Simulation summary

Crystal, Space group, Case, Functional, Remark, Heat of formation [eV per atom]
ZnPtHfMg, #216, -, HSE06, doubtful: it includes the strain energy of another functional's geometry, -0.70
GaPt₂YSi, #129, -, r2SCAN, -, -1.16
SrHSBr, P63mc, -, rev-vdW-DF2, doubtful: it includes the strain energy of another functional's geometry, -1.51
IrLaSb, #189, -, PBEsol, -, -0.82
SnTiHf₂Te₂S₆, #6, -, r²SCAN+D3(BJ), -, -1.26
ZnSnSbBi, #160, -, LDA, doubtful: it includes the strain energy of another functional's geometry, 0.09
NbTaFeBa₃O₉, #156, -, r2SCAN, -, -3.03
Y₄SiPTeSe, #10, -, PBEsol, -, -1.51
PdCu₅TiY, #25, -, SevenNet-l3i5 (machine-learned potential), -, -0.27
MnScGe, #139, -, r2SCAN, doubtful, -0.64
AuZnPt₂, #15, -, PET-OMAD-S (machine-learned potential), -, -0.19
Zn3CdTa2N6, C2, -, vdW-DF-C09, doubtful: it includes the strain energy of another functional's geometry, -0.76
SnNiPt₃Pd₃, #38, -, SevenNet-0 (machine-learned potential), -, -0.23
Hf₂CN, #129, -, r²SCAN+SOC, doubtful: it includes the strain energy of another functional's geometry, -1.57
NbWS3Se, P21/m, "sheet, 1 layer", r²SCAN+rVV10+SOC, doubtful: it includes the strain energy of another functional's geometry, -0.97
MgSrGe, #62, -, LDA, doubtful: it includes the strain energy of another functional's geometry, -0.58